Task: estimate the r2SCAN result for S-phase MgCuAl<sub>2</sub>.
Answer: net magnetic moment 0.00 μB per atom

Task: estimate the LDA result for the (021) surface of Ac2Pd6Si [Pmmn].
Answer: work function 3.96 eV

Q: What does r2SCAN give for Cs8NaLi3Ge12As4 [R3]?
A: The bulk modulus is 19 GPa.

Q: What does r2SCAN give for triclinic CdAl<sub>3</sub>PbAs<sub>5</sub> (cadmium aluminum lead arsenide) [P1, No. 1]?
A: The net magnetic moment is 0.00 μB per atom.

Task: estimate the r2SCAN result for HfV2C2 [R-3m].
Answer: shear modulus 115 GPa and Young's modulus 294 GPa

Task: estimate the HSE06 result for trigonal Mg<sub>2</sub>Sc<sub>2</sub>Sn<sub>2</sub>O<sub>9</sub> (magnesium scandium tin oxide) [P-3c1, No. 165].
Answer: net magnetic moment 0.00 μB per atom

Q: What does r2SCAN+rVV10 give for cubic Ni<sub>2</sub>Zn<sub>3</sub>Ge (nickel zinc germanide) [Fd-3m, No. 227]?
A: The volume is 12.8 Å³ per atom.

Q: What does r2SCAN give for monoclinic NiFe<sub>2</sub>AsTe<sub>2</sub> [Pm, No. 6]?
A: The bulk modulus is 21 GPa.

Task: estimate the r2SCAN result for tetragonal Ru<sub>2</sub>GaGe (ruthenium gallium germanide) [P4/mmm, No. 123].
Answer: net magnetic moment 0.00 μB per atom

Q: What does r2SCAN give for the (-212) surface of triclinic Ba<sub>8</sub>Bi<sub>2</sub>O<sub>11</sub> (barium bismuth oxide) [P-1, No. 2] (remark: on (−212), next to Ba and O)?
A: The energy of H2's fragments side by side in r2SCAN is -0.47 eV.

Q: What does r2SCAN+rVV10 give for rhombohedral HgSb<sub>2</sub>F<sub>12</sub> [R-3, No. 148]?
A: The net magnetic moment is 0.00 μB per atom.

Task: estimate the r2SCAN result for monoclinic NiCoTe<sub>4</sub> (nickel cobalt telluride) [P2/m, No. 10].
Answer: net magnetic moment 0.10 μB per atom

Q: What does r2SCAN give for tetragonal BiTh<sub>2</sub>O<sub>2</sub> (bismuth thorium oxide) [I4/mmm, No. 139]?
A: The density is 11.05 g/cm³, the energy above competing phases is -17 meV/atom, the cohesive energy is 6.80 eV/atom and the states at Fermi level is 0.02 per eV per atom.

Task: estimate the HSE06 result for Bi2GaTiVO9 [Cm].
Answer: calculated band gap 2.78 eV

Q: What does r2SCAN give for orthorhombic Ti<sub>3</sub>TaO<sub>3</sub>N [Pmm2, No. 25]?
A: The net magnetic moment is 0.00 μB per atom.

Q: What does r2SCAN+rVV10 give for triclinic RuP<sub>4</sub>O<sub>11</sub> [P-1, No. 2]?
A: The bulk modulus is 37 GPa.

Q: What does r2SCAN give for tetragonal BaTa<sub>16</sub>Ru<sub>9</sub> intermetallic [P4/nmm, No. 129]?
A: The density is 13.71 g/cm³, the energy above competing phases is 65 meV/atom, the cohesive energy is 7.44 eV/atom and the states at Fermi level is 0.59 per eV per atom.

Task: estimate the r2SCAN result for neutral V<sub>O</sub> in tetragonal BaLa<sub>2</sub>Cu<sub>2</sub>O<sub>7</sub> (barium lanthanum copper oxide) [I4/mmm, No. 139] (oxygen chemical potential at its upper limit).
Answer: formation energy 0.56 eV

Task: estimate the r2SCAN result for La4O4(O2)3 [C2/m].
Answer: largest atomic moment 0.56 μB, magnetisation 0.00 T and lead of parallel spins over the best other order -3 meV per magnetic atom

Q: What does r2SCAN give for the (100) surface of orthorhombic Li<sub>4</sub>MgO<sub>3</sub> (lithium magnesium oxide) [Pbcn, No. 60] (remark: on (100), next to Li and O)?
A: The energy of H2's fragments side by side in r2SCAN is -0.01 eV.

Q: What does r2SCAN give for the (211) surface of tetragonal KInTe<sub>2</sub> (potassium indium telluride) [I4/mcm, No. 140]?
A: The surface energy is 0.26 J/m².

Task: estimate the r2SCAN+rVV10, against HSE06's band edges result for B<sub>C</sub> in monoclinic (CH<sub>4</sub>)<sub>8</sub>(CS<sub>2</sub>) [C2, No. 5].
Answer: defect's deepest level, from the nearer band edge 2.23 eV, defect's acceptor level, above the valence-band top 2.32 eV, defect's classical barrier to capture 11.89 eV and peak energy of the acceptor's emission 2.21 eV

Task: estimate the HSE06 result for monoclinic CeThTi<sub>6</sub>O<sub>16</sub> (cerium thorium titanium oxide) [Cm, No. 8].
Answer: calculated band gap 3.13 eV

Task: estimate the the study of a defect (r2SCAN+rVV10, against HSE06's band edges) result for H<sub>i</sub> in rhombohedral InAl<sub>4</sub>Sb<sub>4</sub>As [R3m, No. 160].
Answer: defect's formation energy in mid-gap, under the growth that favours it 1.84 eV